Calculated properties

| crystal | space group | system | theory | remark | isotropic ⁸⁹Y hyperfine coupling a [MHz] | axial ⁸⁹Y hyperfine coupling b (A∥ = a + 2b) [MHz] |
|---|---|---|---|---|---|---|
| cubic yttrium sesquioxide | Ia-3 | substitutional F on the O site, charge 0, spin 1/2, about C1 symmetry, nucleus: Y with 6 O at 2.24 to 2.37 Å, 3.67 Å from the atom with the most spin | DD-PBE0 on HSE06 geometries | hardly checked against measurements for such a metal; this charge is never the stable one; the orbital term is left out, and may be large; the isotropic part lacks core polarization | -21.6 | -2.82 |
| beta-trisilicon tetranitride | - | substitutional Y on the Si site, charge 0, spin 1/2, about Cs symmetry, nucleus: Y with 5 N at 2.08 to 2.84 Å, part of the defect, 2.17 Å from the atom with the most spin | DD-PBE0 on HSE06 geometries | the isotropic part lacks core polarization | 7.66 | -1.97 |
| alpha-quartz SiO2 | P3221 | Y on Si's site, charge +1, spin 1, about C1 symmetry, nucleus: Y with 7 O at 1.99 to 2.74 Å, part of the defect, 3.24 Å from the atom with the most spin | r²SCAN on HSE06 geometries | a lower, rearranged state exists; the isotropic part lacks core polarization | 3.39 | -0.09 |
| elemental silicon | - | Y in an interstitial position, charge 0, spin 3/2, about Td symmetry, nucleus: Y with 10 Si at 2.56 to 2.84 Å, part of the defect and with the most spin | r²SCAN on HSE06 geometries | hardly checked against measurements for such a metal; the ground state is unsure; probably depends on the cell's size; the orbital term is left out, and may be large; the isotropic part lacks core polarization | -0.78 | 0.00 |
| sapphire (aluminum(III) oxide) | - | substitutional Y on the Al site, charge +1, spin 1/2, about C1 symmetry, nucleus: Y with 8 O at 2.06 to 3.07 Å, part of the defect, 4.19 Å from the atom with the most spin | DD-PBE0 on HSE06 geometries | the isotropic part lacks core polarization | -8.48 | -2.60 |